Computed values

crystal	system	method	remark	stable charge with the Fermi level at the VBM of monoclinic ZrO2 [e]	stable charge with the Fermi level at the CBM of monoclinic ZrO2 [e]
H_i near the m-ZrO2(001)/a-SiO2 interface	6.8 Å into the amorphous SiO2 from interface 2, bonded to 1 O at charge +1, bonded to 1 Si at charge -1	TASK	one site in one model; shallow levels aren't counted; its depth differs with its charge	1	-1